Computed values

| compound | space group | system | method | result |
|---|---|---|---|---|
| NaZn2InTe4 | I-42m | - | r2SCAN+rVV10 | κ_L along a at 300 K (BTE, r2SCAN) 1.82 W m-1 K-1; lattice thermal cond. κ_latt ∥ b (T = 300 K, r2SCAN, Boltzmann eq.) 1.82 W m-1 K-1; lattice thermal conductivity κ_L in the c direction at 300 K from the phonon BTE with the r2SCAN functional 1.45 W m-1 K-1; Λ_50 at 300 K (phonon BTE, r2SCAN) 17.8 nm; κ_L (avg., isotopically pure, 300 K, r2SCAN-BTE) 1.72 W m-1 K-1; τ_4ph⁻¹/τ_tot⁻¹ for heat-carrying modes (r2SCAN-BTE, T = 300 K) 23.0 % |
| MgBeSi₂As₄ | I4̄, #82 | temperature: 900, bands: hse06, carriers: holes, doping: 19 | r2SCAN's bands fitted to HSE06's (without spin-orbit coupling) | HSE06 band gap of the band structure used 1.78 eV |
| dihafnium silicide (Hf₂Si) | I4/mcm, #140 | - | r2SCAN, quasi-harmonic to first order | r2SCAN-calculated average linear thermal expansivity at T = 300 K 6.9 ppm/°C; mean α_L (r²SCAN, 300–1000 K) 7.4 ppm/°C; r2SCAN Grüneisen parameter γ at 300 K 1.46; α_V B_T (300 K, r²SCAN) 3.02 MPa/K |
| SrGa₃Ge | I4mm, #107 | - | r2SCAN+rVV10 | calculated bandgap 0.00 eV |